Simulation summary

Bi2S6O21 (P-1), Mg on Bi's site, site 2i at 0.34 0.41 0.72 by r2SCAN+rVV10 with HSE06 band edges (remark: further charges may be stable) -> transition level above valence band (0/-1) 1.99 eV, transition level below conduction band (0/-1) 4.03 eV
LaAsTe (Pnma), As and Te on each other's sites, charge: 0 by r2SCAN+rVV10 -> energy to exchange two nearby atoms 1.04 eV
body-centered cubic Al, (111) surface plane, terminated by a half layer of Al over Al by r2SCAN meta-GGA -> outer atoms move out from slab middle (Al) -0.28 Å
ZrRhP (Pnma), interstitial P (P_i) diffusion, path: the easiest by r2SCAN on a learned potential's paths -> migration barrier 1.64 eV
KErO2 (R-3m), Cl-on-O substitution by r2SCAN with HSE06 band edges (remark: 4f levels left out) -> transition level above valence band (+1/0) 5.58 eV, transition level below conduction band (+1/0) 0.06 eV
NaSn2(PO4)3 (R-3c), interstitial H by r2SCAN with HSE06 band edges -> transition level above valence band (+1/-1) 3.95 eV, transition level below conduction band (+1/-1) 1.41 eV
BaGa2Br6 (R3) by r2SCAN+rVV10 -> volume 35 Å³ per atom
Ba2CoRhGa6 (R-3m), (0001) surface plane, terminated by Rh over Ba by r2SCAN meta-GGA -> work function 2.8 eV